Simulation summary

When the reaction O-Mn(iPr-amd)* + H2 → O-MnH* + HiPr-amd (co-reactant's ligand exchange; following O-H* + Mn(iPr-amd)2 → O-Mn(iPr-amd)* + HiPr-amd; the grafted Mn is bonded to one O and one OH of the surface; iPr-amd = N,N'-diisopropylacetamidinato) on silanol-terminated SiO2(101) in the α-cristobalite structure, αOH = 4.9 OH/nm² (single silanols only) (1.63 nm² cell) is calculated with r2SCAN+rVV10 (remark: not checked against measurements), the adsorption energy before reaction (negative if bound) is -0.08 eV, the reaction energy ΔE, separated reactants → separated products is 1.52 eV, the reaction energy from separated reactants to adsorbed products, before desorption is 0.06 eV and the desorption energy E_des (gaseous product) is 1.45 eV.